Calculated properties

With r²SCAN, we obtain for InB3Al4N8 (R3m) an average electron effective mass of 0.70 m0.
With HSE, we obtain for TaVO5 (Pmc21) (+1.5% biaxial strain in the (001) plane) a theoretical band gap of 2.88 eV.
With EAM (force field), we obtain for gamma-AlTi (P4/mmm) (+2.25% uniaxial strain along [110]) an energy relative to the unstrained structure of 0.856 meV per atom and a longitudinal stress in uniaxial tension (+) or compression (−) of 0.685 GPa.
Calculations on orthorhombic MoTaN2 (Pmm2) (Pmm2 order with 33% unlike pairs) with rev-vdW-DF2 (remark: doubtful: it includes the strain energy of another functional's geometry) yield a total energy with respect to the Pmm2 configuration with 17% unlike-atom pairs of -2.700 meV per atom.
Calculations on tetragonal ZnCoTa2 (P4/mmm) with HSE yield a minimum optical phonon frequency ω_min at the Γ point (imaginary modes negative) of 98.63 cm⁻¹.
Calculations on Sb2S2Se (R-3m) with SCAN yield an average electron effective mass of 0.19 m0.
Calculations on CuIn2BiSe2 (I-4m2) with r²SCAN yield an E_f of -0.32 eV/atom.
With HSE, we obtain for monoclinic AlCsSe2 (C2/c) a theoretical band gap of 3.79 eV.
Calculations on trigonal Al3AgTi (P3m1) with DFT-LDA yield a near-Fermi-level density of states (DOS, window half-width ≈ 0.2 eV) of 0.628 states/eV per atom.
With r²SCAN, we obtain for Sn3Ge2Si7 (P3m1) an average electron effective mass of 0.10 m0.
Calculations on YMn3Ga9 (C2/m) with GGA-PBEsol (remark: doubtful: the run may have ended in a false, metastable or unconverged electronic or spin state) yield a spin polarization around the Fermi energy of -12.43 % and a largest on-site spin moment of 1.752 μB.
Calculations on C4H4N8 (P21/c) (at 6 GPa) with r2SCAN+D3(BJ) yield a minimum optical phonon frequency ω_min at the Γ point (imaginary modes negative) of 49.78 cm⁻¹.